TiHfO4 [P-1] / r2SCANh / optical permittivity ε_opt: 5.02 / min. optical phonon freq. (Γ point): 110 cm⁻¹ / highest zone-centre phonon wavenumber with the longitudinal-optical (LO) correction: 848 cm⁻¹
Pb4BaSe5 [I4/m], (001) face / r2SCAN+rVV10 / valence band maximum below the vacuum level: 4.5 eV
TiO4Se [P21/c] / r2SCAN+rVV10 / magnetic moment: 0.0 μ_B/atom
GaCsTe2 [C2/m] / a fit to the RPA's screening (on r2SCAN's bands) / range-separation parameter: 1.11 Å⁻¹
WSi2 [C222] / r²SCAN / density ρ: 9.92 g cm⁻³ / cohesive energy: 6.05 eV atom⁻¹ / electronic density of states at the Fermi level N(EF): 0.04 per eV per atom; vs experimental value: WSi2 (tetragonal, I4/mmm): density 9.87 g/cm³ (theoretical density)
TlSbO2 [C2/c] / r²SCAN / r2SCAN-calculated ε_inf: 5.33
Al3GaTcMg [P6322] / r²SCAN / magnetic moment: 0.0 μ_B/atom
Ba5O3Se2 [Immm] / r2SCAN+rVV10 / enthalpy of formation: -2.6 eV atom⁻¹
AlLaLi2Se4 [I-42m], (100) face / r²SCAN / surface energy per unit area: 0.4 J/m^2
Bi4Sr11Sb6 [I4/mmm] / r2SCAN+rVV10 / magnetic moment: 0.0 μ_B/atom
NbRbO3 [R3m] / r²SCAN / magnetic moment: 0.0 μ_B/atom
BP3O6N2 [P1] / r²SCAN / enthalpy of formation: -1.9 eV atom⁻¹
WTa2MgDy2N6 [Cmcm], (310) face / r²SCAN / surface energy per unit area: 2.2 J/m^2
NbTeI [P31m] / HSE / calculated energy band gap: 0.6 eV
Ba3Ta4O12 [Im-3m] / r²SCAN / r.m.s. velocity on the Fermi surface: 6.18 10⁵ m/s / ωp,a: 3.67 eV / plasma energy along the b direction: 3.67 eV / unscreened plasma frequency along c: 3.67 eV
Mg3WO2(OH)2S2 [P3m1], temperature: 300 / Boltzmann equation in r2SCAN+rVV10 / average relative linewidth ⟨Γ/ω⟩ at 300 K from the r2SCAN phonon Boltzmann equation: 59.37 %
MnGeO4 [Pmc21] / r2SCAN+U / cell volume per atom: 10 A^3/atom
Ta2O3F3 [R-3m] / r²SCAN / shear modulus μ: 68 GPa / Young's modulus (Y): 180 GPa
Mn3TiO8 [Pm] / r2SCAN+U / magnetic moment: 0.0 μ_B/atom
Al3ScO6 [R3] / HSE / calculated energy band gap: 7.2 eV
HfSrS3 [R-3] / r²SCAN / shear modulus μ: 23 GPa / Young's modulus (Y): 61 GPa
GeSiO4 [Cmmm], temperature: 300 / Boltzmann equation in r2SCAN / average lattice thermal conductivity at 300 K from the Boltzmann transport equation with r2SCAN: 53.62 W m⁻¹ K⁻¹ / lattice thermal conductivity along the least conductive direction at 300 K (r2SCAN): 42.1 W m⁻¹ K⁻¹ / max/min LTC anisotropy at 300 K (DFT-r2SCAN + BTE): 1.64 / average relative linewidth ⟨Γ/ω⟩ at 300 K from the r2SCAN phonon Boltzmann equation: 0.69 % / relative coherence contribution to the lattice thermal conductivity at 300 K (BTE, r2SCAN): 0.61 %
Pb4La4Ti7O24 [P3], gap: own, wavelength: 775, thickness: 500 / r2SCAN with independent particles and r2SCANh's gap, at long wavelengths / independent-particle refractive index in the long-wavelength limit: 2.43 / independent-particle birefringence Δn in the long-wavelength limit: 0.095
ZrLaN2 [Fd-3m] / r²SCAN / optical transmission window width above the lowest-energy plasmon: 0.22 eV / bandwidth of hyperbolic dispersion: 0.00 eV / C* (CIE L*C*h): 48 / CIE L*: 43 / CIE a*: 46 / b* (yellowness/blueness): -11
SnRbGe2As3 [Pnma] / HSE / calculated energy band gap: 1.4 eV
Nb2ON2F [Cmmm] / r2SCAN, from the optical spectrum / plasma frequency ωp of the free electrons: 4.61 eV
InRu4Sc3 [Im-3m] / r²SCAN / shear modulus μ: 68 GPa / Young's modulus (Y): 178 GPa
AlTlSiO4 [Pnma] / a fit to the RPA's screening (on r2SCAN's bands) / range-separation parameter: 1.29 Å⁻¹
Ga3GeSbAs2 [Imm2], (010) face / r2SCAN+rVV10 / surface energy per unit area: 0.7 J/m^2
VLi2O3 [C2/m] / r2SCAN+U / maximum local magnetic moment: 0.78 μB / net magnetization: 0.00 T / energy advantage of parallel spin alignment over the best alternative arrangement: -9 meV per magnetic atom
VTiN2 [R-3m] / r²SCAN / maximum local magnetic moment: 1.40 μB / net magnetization: 0.00 T / spin polarization ratio at the Fermi energy (absolute value): 0.00 % / energy advantage of parallel spin alignment over the best alternative arrangement: -197 meV per magnetic atom
CsScTe2 [R-3m], temperature: 600, bands: hse06, doping: 21 / Boltzmann transport at a constant relaxation time (r2SCAN's bands fitted to HSE06's, with spin-orbit coupling) / power factor S²σ at optimal hole doping at 600 K for a relaxation time of 10 fs: 9.8 μW/(cm K²) / peak thermoelectric power factor (PF) for holes along the most favourable axis at 600 K with a constant relaxation time of 10 fs: 14.4 μW/(cm K²) / thermoelectric power factor (PF) anisotropy ratio, best/worst axis, with hole doping optimised for the best axis (T = 600 K): 26.4